Calculated properties

CrHfN5Ti3 (I4mm, #107) by DFT-LDA → net moment 0.24 μB/atom
Ge3MoSi5W3 (P4mm, #99) by PET-OMAD-S (machine-learned potential) → shear modulus (Hill average) 153.1 GPa, Young's modulus (Hill average) 365.6 GPa, elastic constant C11 364.2 GPa, elastic constant C12 118.7 GPa, elastic constant C13 95.37 GPa, elastic constant C33 450.2 GPa
InO3Sc (C2/m, #12), (010) biaxial strain, ε = +2% by PET-OMAD-S (machine-learned potential) → volume 12.9 Å³/atom
N2NbTi (I4_1/amd, #141) by DFT-LDA → density 7.195 g/cm³, mean distance to the nearest neighbour 2.102 Å, lattice constant a 4.272 Å, lattice constant c 8.537 Å, shortest distance from Nb to another atom 2.136 Å